rev-vdW-DF2//r2SCAN+rVV10 gives the etch step HF(g) → F (on 1 Y) + H (on 1 O) (HF splitting its H-F bond, starting over Y and O) on hydroxylated bixbyite Y2O3(111), with 3.1 bridging OH per nm² (1.94 nm² surface cell) (remark: not checked against measurements) a reaction energy from the separated reactants to the product of -1.78 eV.